Calculations on K4AuCuP2 (C2/m) with r²SCAN yield an average bond length from P to its 2 closest atoms of 2.319 Å. Calculations on Ba4In4As3P (Pm) with r²SCAN yield an average bond length from P to its 2 closest atoms of 2.680 Å and an average bond length from As to its 2 closest atoms of 2.761 Å.